DFT results

r2SCAN run on tetragonal YAu2 (No. 139) finished: calculated density = 12.81 g/cm3, energy relative to competing phases = -68 meV/atom, atomization energy per atom = 4.56 eV per atom, total density of states (TDOS) at EF = 0.35 per eV per atom
r2SCAN run on Tl2PtF6 (P-3m1) finished: calculated density = 8.13 g/cm3, atomization energy per atom = 3.54 eV per atom